zircon-type HfSiO₄
functional: MACE-MPA-0 (machine-learned potential)
single-crystal elastic constant C44: 105.4 GPa
ν (Hill average): 0.292
polycrystalline P-wave velocity: 7.264 km/s
polycrystalline shear wave velocity: 3.934 km/s
Debye temperature from elastic constants: 587.6 K

ScFeO3 (R32)
functional: MACE-MPA-0 (machine-learned potential)
remark: not the ground state
single-crystal elastic constant C44: 66.63 GPa
highest Γ-point phonon frequency of the simulation cell: 596.0 1/cm
ν (Hill average): 0.325
polycrystalline P-wave velocity: 7.797 km/s
polycrystalline shear wave velocity: 3.968 km/s
Debye temperature from elastic constants: 588.3 K

rhombohedral CuAg (R3̄m, #166)
functional: EAM (force field)
single-crystal elastic constant C44: 31.66 GPa
ν (Hill average): 0.364
polycrystalline P-wave velocity: 4.101 km/s
polycrystalline shear wave velocity: 1.898 km/s
Debye temperature from elastic constants: 258.4 K

tetragonal Ni₃Co₃Mn₂ (P4̄m2, #115)
functional: PET-OMat-S (machine-learned potential)
single-crystal elastic constant C44: 132.8 GPa
ν (Hill average): 0.240

tetragonal InSc₃YN₅ (I4mm, #107)
functional: PET-OMat-S+D3(BJ) (machine-learned potential)
single-crystal elastic constant C44: 127.3 GPa

rhombohedral Al₂In₃P₃As₂ (R3m, #160)
functional: PET-MAD-S 1.6 (machine-learned potential)
single-crystal elastic constant C44: 29.17 GPa

cubic NiRuHf₂ (Fm3̄m, #225)
functional: GGA-PBE
single-crystal elastic constant C44: 66.87 GPa
ν (Hill average): 0.366
polycrystalline P-wave velocity: 4.326 km/s
polycrystalline shear wave velocity: 1.987 km/s
Debye temperature from elastic constants: 260.5 K
single-crystal elastic constant C13: 147.3 GPa

MgHg4S5 (R3m)
functional: GGA-PBE
single-crystal elastic constant C44: 14.08 GPa

Cu2InAlO4 (P-3m1)
functional: SevenNet-0 (machine-learned potential)
single-crystal elastic constant C44: 17.09 GPa
ν (Hill average): 0.376
polycrystalline P-wave velocity: 5.759 km/s
polycrystalline shear wave velocity: 2.568 km/s
Debye temperature from elastic constants: 375.1 K

trigonal Sn₂Ge₂S₇Se (P3m1, #156)
functional: PET-OMAD-S+D3(BJ) (machine-learned potential)
single-crystal elastic constant C44: 15.36 GPa
highest Γ-point phonon frequency of the simulation cell: 378.1 1/cm
formation energy referenced to the P3m1 phases of Sn₄S₇Se and Ge₄S₇Se: 34.08 meV atom⁻¹

Ta3Nb2VN6 (P-6)
functional: PET-OMat-S (machine-learned potential)
single-crystal elastic constant C44: 160.2 GPa
highest Γ-point phonon frequency of the simulation cell: 662.9 1/cm
formation energy referenced to the P6̄ phases of TaNbN₂ and TaVN₂: 16.43 meV atom⁻¹
ν (Hill average): 0.272
polycrystalline P-wave velocity: 6.811 km/s
polycrystalline shear wave velocity: 3.813 km/s

tetragonal MnZrBa₂O₆ (P4/mmm, #123)
functional: PET-OMat-S (machine-learned potential)
remark: not the ground state
single-crystal elastic constant C44: 91.43 GPa
highest Γ-point phonon frequency of the simulation cell: 675.1 1/cm

rhombohedral PtCo₃Si₄ (R3, #146)
functional: PET-OMat-S (machine-learned potential)
single-crystal elastic constant C44: 70.89 GPa
ν (Hill average): 0.337

rhombohedral SnMnO₃ (R32, #155)
functional: rigid-ion Morse (force field)
remark: not the ground state
single-crystal elastic constant C44: 76.08 GPa
highest Γ-point phonon frequency of the simulation cell: 742.7 1/cm

rhombohedral Al₃CuNiPt (R3m, #160)
functional: PET-OMat-S (machine-learned potential)
single-crystal elastic constant C44: 15.09 GPa
ν (Hill average): 0.426

rhombohedral BiAg₅ (R32, #155)
functional: PET-OMat-S (machine-learned potential)
single-crystal elastic constant C44: 21.71 GPa
highest Γ-point phonon frequency of the simulation cell: 131.2 1/cm

Ta2NbCo9 (P-3m1)
functional: PET-OMat-S (machine-learned potential)
single-crystal elastic constant C44: 101.6 GPa
ν (Hill average): 0.272
polycrystalline P-wave velocity: 5.738 km/s
polycrystalline shear wave velocity: 3.210 km/s
Debye temperature from elastic constants: 464.2 K

beta-Si₃N₄ (P6₃/m, #176)
functional: PET-OMat-S+D3(BJ) (machine-learned potential)
single-crystal elastic constant C44: 94.53 GPa
expt.: C44 = 120 GPa (β, single crystal, single-crystal grains in sintered ceramic)

rhombohedral InGaAsBi (R3m, #160)
functional: GGA-PBEsol
remark: doubtful
single-crystal elastic constant C44: 20.38 GPa
ν (Hill average): 0.308
polycrystalline P-wave velocity: 3.407 km/s
polycrystalline shear wave velocity: 1.796 km/s
Debye temperature from elastic constants: 192.8 K

InGa4AsP4 (I-4)
functional: PET-OMat-S+D3(BJ) (machine-learned potential)
single-crystal elastic constant C44: 56.05 GPa
highest Γ-point phonon frequency of the simulation cell: 376.7 1/cm
formation energy referenced to the I4̄ phases of InGa₄As₅ and InGa₄P₅: 1.239 meV atom⁻¹
ν (Hill average): 0.263
HV (empirical estimate): 6.387 GPa
polycrystalline P-wave velocity: 5.382 km/s

rhombohedral GaInSe₂ (R3m, #160)
functional: PET-OMat-S+D3(BJ) (machine-learned potential)
single-crystal elastic constant C44: 10.63 GPa
ν (Hill average): 0.259

rhombohedral AlGaPSb (R3m, #160)
functional: PET-MAD-S 1.6 (machine-learned potential)
single-crystal elastic constant C44: 27.97 GPa

Sr2SnSbP2 (P4mm)
functional: GGA-PBE
single-crystal elastic constant C44: 14.58 GPa

In2PAs (P-4m2)
functional: GFN1-xTB (tight binding)
single-crystal elastic constant C44: 23.73 GPa
ν (Hill average): 0.357
polycrystalline P-wave velocity: 4.087 km/s
polycrystalline shear wave velocity: 1.926 km/s
Debye temperature from elastic constants: 214.5 K